r²SCAN run on CaPd3Pt2 [P6/mmm, no. 191] finished: unscreened intraband plasma energy = 5.17 eV, lowest unscreened intraband plasma energy over electric-field directions = 4.29 eV, energy of the lowest-lying plasmon = 7.59 eV, plasmonic figure of merit −ε′/ε″ at 633 nm = 0.50, solar absorptance α_s (opaque) = 32 %, VLT (10 nm film) = 24 %
r2SCAN+U run on Ba3Fe2RuO9 [P-3m1] finished: magnetization = 0.12 T, spin polarization at the Fermi level = 100 %
r²SCAN run on InSn3 [P2_1/m, no. 11] finished: ε″ (interband, 0.5 eV) = 179, ε″ (interband, 0.75 eV) = 113, ε″ (interband, 1 eV) = 74, ε″ (interband, 1.25 eV) = 58, ε″ (interband, 1.5 eV) = 47, ε″ (interband, 2 eV) = 27
r²SCAN run on Co3Ni12Al [P4/mmm, no. 123] finished: bulk resistivity times mean free path along the axis where the product is largest = 14.2 ×10⁻¹⁶ Ω m², degree of transport spin polarisation = 52 %